Relaxed structures from a DFT study of interstitial Cu at the In core of the 90° Shockley partial in InP (F-43m)

They can include metastable forms and reference structures, such as a clean host or a free molecule. Learned potentials proposed many of the starting structures, and made any amorphous part.

The defect in the dipole's cell (CuIn288P288, charge +1), relaxed in r2SCAN:
577
Lattice="20.4103 -20.5032 0.021 22.9027 20.5032 -0.0398 0 0 16.707" pbc="T T T"
P 11.411 -10.68 0.023
P 21.137 -7.266 0.002
P 28.301 -7.267 0
In 8.935 -6.392 0.016
In 23.549 -6.402 -0.001
In 30.7 -6.433 0.022
P 30.78 -3.867 0.009
P 37.69 -3.931 -0.001
P 8.777 -3.838 0.014
P 23.693 -3.84 -0.006
In 3.954 -2.977 0.006
In 1.102 0.426 0.002
In 8.162 0.42 0.034
P 36.876 2.932 -0.007
P 22.077 2.998 -0.012
In 17.378 3.909 -0.007
In 24.495 3.869 -0.014
P 17.441 6.449 0.003
P 24.599 6.422 -0.007
P 31.88 6.355 0.039
In 34.303 7.239 -0.006
In 19.833 7.287 -0.006
In 27.019 7.264 0
P 12.646 9.792 -0.015
P 19.84 9.836 0.003
P 27.048 9.824 -0.006
In 15.039 10.627 0.031
In 22.235 10.695 -0.01
In 29.465 10.676 0.008
P 29.426 13.238 -0.014
P 22.18 13.252 -0.016
In 17.389 14.025 -0.004
In 24.584 14.105 -0.021
In 19.636 17.492 -0.032
P 3.528 -0.44 0.065
In 31.866 3.776 0.113
P 15.003 13.175 0.087
In 14.535 0.596 0.189
In 33.183 -3.09 0.288
P 33.931 -0.618 0.902
In 12.047 0.6 1.458
P 36.004 -0.631 1.743
P 12.738 -3.744 1.887
In 12.651 -6.342 2.037
P 30.052 -0.5 2.005
In 25.396 0.447 1.989
In 40.844 0.445 2.039
P 11.427 3.04 2.01
In 6.749 3.899 2.033
In 13.787 3.948 2.04
In 9.062 7.281 2.028
P 22.838 20.056 2.046
P 17.621 -17.509 2.089
In 20.032 -16.651 2.094
P 19.911 -14.097 2.093
P 27.079 -14.059 2.066
In 15.029 -13.279 2.1
In 22.317 -13.244 2.091
P 15.035 -10.698 2.097
P 22.284 -10.686 2.087
P 29.446 -10.681 2.076
In 31.856 -9.9 2.087
In 10.207 -9.782 2.117
In 17.463 -9.841 2.095
In 24.684 -9.824 2.087
P 31.842 -7.362 2.092
P 17.518 -7.268 2.1
P 24.719 -7.268 2.085
P 10.213 -7.193 2.105
In 19.945 -6.411 2.089
In 27.12 -6.425 2.084
P 27.225 -3.866 2.074
P 5.206 -3.819 2.111
P 20.088 -3.845 2.092
In 36.512 -3.144 2.102
In 22.524 -2.965 2.075
In 29.622 -3.041 2.093
P 15.926 -0.381 2.124
P 22.952 -0.427 2.057
In 4.772 0.433 2.133
In 18.31 0.458 2.119
P 4.387 2.978 2.07
P 18.515 3.005 2.084
P 25.711 2.993 2.062
In 35.543 3.714 2.08
In 28.165 3.823 2.072
In 20.911 3.867 2.083
P 35.506 6.311 2.07
P 21.007 6.42 2.085
P 28.241 6.39 2.082
P 13.84 6.479 2.078
In 30.674 7.233 2.133
In 16.245 7.268 2.092
In 23.408 7.285 2.084
P 16.243 9.811 2.115
P 23.435 9.842 2.082
P 30.699 9.814 2.097
In 18.634 10.664 2.093
In 25.845 10.698 2.082
P 18.583 13.215 2.094
P 25.807 13.259 2.072
In 20.968 14.086 2.076
In 28.221 14.125 2.079
P 20.834 16.641 2.058
In 23.22 17.51 2.05
In 34.222 -6.541 2.222
In 7.618 -2.909 2.153
In 15.4 -2.854 2.164
P 7.229 -0.372 2.253
P 33.033 2.881 2.251
P 34.164 -4.003 2.409
In 32.354 0.413 2.652
P 12.33 -0.409 3.845
In 28.833 0.427 4.037
In 37.082 0.424 3.992
In 11.644 -2.853 4.107
P 26.448 -0.44 4.128
P 39.561 -0.44 4.057
P 14.923 2.991 4.12
P 36.848 2.967 4.15
P 7.875 3.106 4.14
In 39.287 3.833 4.131
In 10.265 3.94 4.112
P 10.256 6.48 4.117
P 24.431 16.647 4.144
In 19.635 17.524 4.134
P 21.225 -17.52 4.181
In 23.624 -16.661 4.184
P 16.275 -14.11 4.182
P 23.504 -14.107 4.179
In 18.696 -13.253 4.179
In 25.899 -13.252 4.172
P 11.417 -10.687 4.197
P 18.676 -10.691 4.179
P 25.852 -10.7 4.174
In 28.249 -9.874 4.168
In 13.83 -9.784 4.175
In 21.09 -9.835 4.175
P 21.138 -7.273 4.172
P 28.246 -7.332 4.173
P 13.855 -7.194 4.156
In 30.658 -6.595 4.186
In 16.307 -6.396 4.183
In 23.545 -6.405 4.17
In 9.024 -6.242 4.198
P 30.639 -4.071 4.165
P 37.701 -3.905 4.204
P 16.464 -3.827 4.239
P 23.683 -3.847 4.162
P 9.076 -3.632 4.188
In 3.928 -2.99 4.19
In 18.93 -2.957 4.192
In 26.091 -2.986 4.158
P 3.533 -0.448 4.177
P 19.376 -0.428 4.239
In 1.129 0.433 4.152
In 14.72 0.43 4.21
In 21.809 0.444 4.178
P 29.358 2.947 4.183
P 22.093 2.993 4.165
In 17.314 3.844 4.166
In 24.511 3.861 4.155
P 31.878 6.348 4.244
P 17.408 6.398 4.18
P 24.617 6.422 4.164
In 34.308 7.228 4.165
In 12.651 7.29 4.166
In 19.804 7.255 4.173
In 27.036 7.282 4.166
P 12.639 9.828 4.173
P 19.826 9.809 4.177
P 27.079 9.851 4.165
In 15.048 10.615 4.211
In 22.221 10.679 4.171
In 29.499 10.731 4.176
P 22.171 13.235 4.164
P 29.506 13.314 4.16
In 17.391 14.043 4.188
In 24.572 14.093 4.159
In 31.851 3.769 4.334
P 15.023 13.154 4.264
In 8.353 0.591 4.379
In 32.926 -3.127 4.488
P 32.253 -0.637 5.128
In 10.838 0.59 5.648
P 30.175 -0.633 5.948
P 36.119 -0.504 6.137
In 40.815 0.43 6.147
In 29.583 -3.127 6.237
In 25.369 0.463 6.246
P 11.433 3.035 6.174
In 20.895 3.846 6.249
In 13.818 3.868 6.225
In 28.133 3.857 6.244
P 13.833 6.421 6.238
In 9.064 7.274 6.219
P 25.801 13.243 6.244
In 20.969 14.094 6.249
In 28.214 14.105 6.242
P 20.831 16.653 6.227
In 23.218 17.522 6.23
P 22.846 20.072 6.194
P 17.598 -17.52 6.263
In 20.017 -16.664 6.267
P 19.901 -14.107 6.27
P 27.08 -14.067 6.273
In 22.309 -13.253 6.268
In 15.07 -13.229 6.27
P 15.052 -10.66 6.259
P 22.275 -10.693 6.266
P 29.447 -10.683 6.259
In 31.85 -9.877 6.286
In 10.214 -9.772 6.283
In 17.479 -9.823 6.266
In 24.675 -9.832 6.258
P 17.53 -7.261 6.259
P 24.704 -7.277 6.261
P 31.841 -7.338 6.298
P 10.229 -7.183 6.28
In 27.107 -6.452 6.264
In 19.956 -6.409 6.261
In 12.666 -6.31 6.268
P 20.12 -3.853 6.262
P 27.189 -3.898 6.258
P 5.207 -3.845 6.261
P 12.748 -3.722 6.269
In 36.503 -3.052 6.276
In 22.542 -2.974 6.259
In 7.617 -2.918 6.265
In 15.245 -2.901 6.319
P 6.992 -0.433 6.313
P 22.964 -0.437 6.263
In 4.62 0.425 6.297
In 18.13 0.441 6.31
P 4.381 2.982 6.257
P 18.487 2.983 6.255
P 25.694 3.006 6.253
In 35.637 3.84 6.279
In 6.754 3.887 6.256
P 21.001 6.404 6.258
P 28.233 6.416 6.263
P 35.555 6.401 6.255
In 16.228 7.251 6.271
In 23.405 7.27 6.251
In 30.664 7.265 6.307
P 16.239 9.798 6.297
P 23.433 9.829 6.255
P 30.699 9.839 6.271
In 18.632 10.65 6.266
In 25.843 10.684 6.253
P 18.591 13.2 6.266
In 34.233 -6.531 6.367
P 15.667 -0.371 6.419
P 33.218 2.938 6.432
P 34.187 -3.987 6.486
In 33.842 0.462 6.823
P 10.576 -0.437 8.027
In 29.136 0.436 8.191
In 37.358 0.401 8.169
In 25.892 -13.202 8.345
P 25.87 -10.653 8.348
In 28.275 -9.822 8.344
P 13.893 -7.232 8.33
In 16.332 -6.4 8.35
P 16.494 -3.845 8.343
P 23.704 -3.84 8.347
In 18.939 -2.98 8.348
In 26.11 -2.96 8.342
In 11.267 -2.903 8.263
P 39.743 -0.456 8.28
P 19.374 -0.449 8.342
P 26.651 -0.433 8.259
In 21.778 0.447 8.327
P 36.876 2.933 8.346
P 7.931 2.982 8.322
P 22.076 2.993 8.341
P 29.394 2.977 8.311
P 15.003 3.112 8.333
In 39.29 3.849 8.324
In 10.291 3.892 8.274
In 17.379 3.908 8.347
In 24.494 3.869 8.339
P 10.253 6.438 8.3
P 24.601 6.423 8.347
In 34.306 7.248 8.347
In 12.651 7.255 8.324
In 19.833 7.287 8.348
P 12.644 9.794 8.338
P 27.053 9.828 8.348
In 22.236 10.696 8.344
P 29.438 13.247 8.339
P 22.182 13.253 8.338
In 17.388 14.025 8.349
In 24.586 14.106 8.332
P 24.458 16.662 8.315
In 19.634 17.492 8.322
P 21.217 -17.523 8.357
In 23.613 -16.659 8.361
P 16.278 -14.094 8.362
P 23.509 -14.099 8.356
In 18.7 -13.244 8.36
P 11.415 -10.67 8.377
P 18.675 -10.682 8.358
In 13.84 -9.806 8.353
In 21.09 -9.828 8.355
P 21.137 -7.266 8.355
P 28.3 -7.267 8.353
In 8.947 -6.37 8.371
In 23.548 -6.402 8.352
In 30.7 -6.433 8.375
P 30.778 -3.866 8.362
P 37.689 -3.931 8.352
P 8.854 -3.815 8.369
In 3.968 -2.978 8.36
P 3.531 -0.442 8.419
In 1.105 0.426 8.355
In 8.184 0.409 8.386
P 17.442 6.449 8.356
P 31.883 6.36 8.393
In 27.021 7.268 8.353
P 19.841 9.836 8.356
In 15.038 10.629 8.384
In 29.47 10.684 8.361
P 15.002 13.176 8.441
In 14.549 0.603 8.55
In 31.868 3.78 8.467
In 33.181 -3.089 8.641
P 33.931 -0.618 9.255
In 12.057 0.598 9.81
P 36.003 -0.631 10.096
P 12.759 -3.722 10.29
In 25.399 0.449 10.341
P 17.622 -17.509 10.442
In 20.033 -16.651 10.447
P 19.912 -14.097 10.445
P 27.08 -14.06 10.418
In 22.318 -13.243 10.443
P 15.035 -10.69 10.447
P 22.284 -10.685 10.441
P 29.446 -10.681 10.428
In 31.855 -9.899 10.441
In 17.463 -9.834 10.446
In 24.684 -9.823 10.441
P 31.841 -7.361 10.445
P 17.518 -7.264 10.449
P 24.718 -7.267 10.439
In 19.947 -6.41 10.445
In 27.119 -6.424 10.438
In 12.668 -6.304 10.384
P 27.226 -3.865 10.431
P 20.114 -3.848 10.439
In 22.538 -2.965 10.428
In 29.622 -3.041 10.448
In 15.277 -2.914 10.387
P 30.052 -0.5 10.359
P 22.958 -0.426 10.407
In 40.844 0.446 10.392
P 4.39 2.977 10.423
P 11.425 3.037 10.367
P 18.511 2.989 10.433
P 25.714 2.995 10.414
In 35.543 3.717 10.433
In 28.168 3.826 10.425
In 6.752 3.897 10.382
In 20.905 3.861 10.434
In 13.781 3.954 10.391
P 35.507 6.315 10.422
P 21.007 6.415 10.438
P 28.244 6.393 10.435
P 13.838 6.483 10.431
In 9.062 7.281 10.38
In 16.244 7.27 10.443
In 23.407 7.284 10.437
P 23.437 9.842 10.435
P 30.705 9.821 10.45
In 18.634 10.665 10.445
In 25.846 10.7 10.435
P 18.583 13.216 10.447
P 25.811 13.261 10.425
In 20.968 14.086 10.429
In 28.225 14.129 10.43
P 20.834 16.641 10.41
In 23.221 17.51 10.4
P 22.837 20.056 10.398
In 15.028 -13.272 10.451
In 10.212 -9.767 10.469
P 10.23 -7.178 10.457
P 5.229 -3.815 10.463
In 36.511 -3.144 10.456
In 7.653 -2.912 10.497
P 15.917 -0.436 10.466
In 4.779 0.432 10.483
In 18.291 0.436 10.453
In 30.677 7.239 10.486
P 16.243 9.813 10.467
In 34.222 -6.541 10.576
P 7.236 -0.376 10.603
P 33.034 2.882 10.604
P 34.162 -4.003 10.763
In 32.354 0.414 11.006
P 12.333 -0.404 12.217
In 37.082 0.424 12.345
In 11.651 -2.855 12.44
P 39.561 -0.439 12.409
In 28.833 0.428 12.391
P 21.225 -17.52 12.533
In 23.624 -16.661 12.535
P 16.275 -14.109 12.532
P 23.504 -14.107 12.531
In 18.696 -13.253 12.532
In 25.899 -13.252 12.524
P 11.417 -10.686 12.548
P 18.677 -10.691 12.529
P 25.852 -10.7 12.527
In 28.249 -9.874 12.521
In 13.83 -9.782 12.526
In 21.09 -9.835 12.53
P 21.138 -7.273 12.529
P 28.246 -7.332 12.527
P 13.855 -7.191 12.506
In 30.658 -6.595 12.54
In 16.308 -6.399 12.536
In 23.545 -6.405 12.525
In 9.027 -6.239 12.546
P 30.639 -4.071 12.52
P 16.471 -3.83 12.484
P 23.684 -3.847 12.521
In 3.928 -2.989 12.532
In 18.936 -2.955 12.514
In 26.092 -2.986 12.516
P 3.533 -0.447 12.525
P 26.448 -0.44 12.482
In 1.129 0.433 12.503
In 14.726 0.438 12.525
In 21.812 0.445 12.524
P 29.358 2.947 12.536
P 14.924 2.998 12.467
P 22.094 2.994 12.516
P 36.848 2.967 12.502
P 7.873 3.11 12.494
In 17.316 3.847 12.508
In 39.287 3.833 12.483
In 10.263 3.944 12.464
In 24.512 3.862 12.506
P 17.409 6.401 12.531
P 24.618 6.423 12.517
P 10.255 6.484 12.471
In 34.308 7.229 12.517
In 12.651 7.292 12.521
In 19.805 7.256 12.524
In 27.037 7.283 12.519
P 12.639 9.83 12.527
P 19.827 9.81 12.529
P 27.08 9.852 12.518
In 22.222 10.68 12.523
In 29.5 10.733 12.528
P 22.172 13.236 12.516
P 29.508 13.316 12.512
In 17.391 14.043 12.541
In 24.573 14.093 12.51
P 24.431 16.648 12.493
In 19.635 17.525 12.486
P 37.701 -3.905 12.557
P 9.08 -3.629 12.567
P 19.379 -0.426 12.579
P 31.878 6.349 12.597
In 15.048 10.616 12.564
P 15.023 13.154 12.617
In 8.348 0.593 12.73
In 31.851 3.77 12.687
In 32.925 -3.127 12.843
P 32.253 -0.638 13.482
In 10.832 0.603 13.994
P 30.174 -0.633 14.302
In 15.381 -2.82 14.522
P 36.12 -0.504 14.49
In 40.815 0.43 14.5
P 11.431 3.042 14.528
P 22.846 20.072 14.546
P 17.598 -17.52 14.615
In 20.016 -16.665 14.62
P 19.901 -14.107 14.623
P 27.079 -14.064 14.626
In 22.309 -13.254 14.621
In 15.071 -13.235 14.621
P 15.052 -10.666 14.608
P 22.276 -10.694 14.62
P 29.447 -10.681 14.613
In 31.851 -9.878 14.641
In 10.211 -9.784 14.635
In 17.479 -9.831 14.617
In 24.675 -9.833 14.612
P 17.531 -7.266 14.61
P 24.705 -7.278 14.616
P 10.217 -7.194 14.632
In 27.108 -6.453 14.618
In 19.955 -6.41 14.617
In 12.655 -6.34 14.62
P 20.097 -3.85 14.609
P 27.189 -3.899 14.615
P 5.184 -3.848 14.612
In 29.582 -3.128 14.593
In 36.504 -3.052 14.629
In 22.531 -2.974 14.612
In 7.583 -2.916 14.606
P 22.959 -0.437 14.614
In 4.612 0.427 14.649
In 18.158 0.469 14.644
In 25.367 0.462 14.599
P 4.377 2.983 14.61
P 18.494 3.004 14.603
P 25.693 3.005 14.606
In 35.636 3.838 14.632
In 6.749 3.891 14.608
In 13.819 3.866 14.576
In 20.903 3.855 14.599
In 28.132 3.855 14.597
P 13.834 6.419 14.591
P 21.003 6.411 14.61
P 28.232 6.414 14.616
P 35.555 6.399 14.607
In 9.063 7.276 14.573
In 16.228 7.251 14.622
In 23.407 7.272 14.604
P 16.239 9.798 14.65
P 23.432 9.83 14.608
P 30.695 9.835 14.624
In 18.632 10.65 14.618
In 25.843 10.683 14.605
P 18.59 13.2 14.619
P 25.798 13.242 14.596
In 20.969 14.094 14.601
In 28.21 14.103 14.592
P 20.83 16.652 14.578
In 23.217 17.522 14.579
P 31.842 -7.338 14.652
In 34.233 -6.531 14.721
P 12.745 -3.735 14.688
P 6.984 -0.428 14.664
In 30.662 7.261 14.66
P 34.188 -3.988 14.839
P 15.69 -0.315 14.754
P 33.217 2.937 14.785
In 33.843 0.461 15.177
P 10.557 -0.41 16.378
In 29.133 0.434 16.544
In 37.358 0.4 16.523
In 11.138 -2.882 16.611
P 39.744 -0.456 16.633
P 26.646 -0.434 16.613
In 10.288 3.897 16.627
P 21.214 -17.523 16.71
In 23.61 -16.658 16.715
P 16.278 -14.097 16.715
P 23.508 -14.099 16.71
In 18.7 -13.246 16.714
In 25.891 -13.203 16.699
P 18.675 -10.683 16.711
P 25.871 -10.654 16.702
In 13.839 -9.833 16.707
In 21.091 -9.829 16.709
In 28.275 -9.822 16.699
P 13.884 -7.258 16.686
In 16.33 -6.441 16.704
P 16.455 -3.862 16.694
Cu 14.057 -3.7 16.668
In 26.103 -2.961 16.696
In 18.958 -2.947 16.701
P 19.368 -0.423 16.697
In 21.786 0.451 16.682
P 7.927 2.99 16.676
P 29.391 2.975 16.664
P 15.004 3.105 16.684
In 39.29 3.847 16.678
P 10.252 6.442 16.654
In 12.653 7.252 16.678
P 24.449 16.66 16.668
